Calculated properties

Formula  Space group  System  Method  on-site spring constant k_min of iron in the most compliant direction [eV/Å²]  on-site force constant of Fe along the intermediate principal axis [eV/Å²]  Largest eigenvalue of the on-site force-constant matrix of Fe [eV/Å²]
wurtzite AlN  P63mc  interstitial Fe, charge +3, 1 unpaired electron  HSE06  21.9  29.8  29.8
corundum (Al2O3)  -  interstitial Fe (Fe_i), q = +3, 1 unpaired spin  r²SCAN  37.2  38.8  46.0